Calculated properties

| compound | case | theory | d_min(Cu-Mo) [Å] | QTAIM (Bader) atomic charge of the Cu solute [e] | expansion normal to the boundary relative to the clean boundary [Å] |
|---|---|---|---|---|---|
| Cu at the Σ13 (510)[001] symmetric tilt grain boundary in bcc Mo | interstitial, 3.95 solute atoms per nm² | DFT-r2SCAN | 2.52 | -0.70 | 0.33 |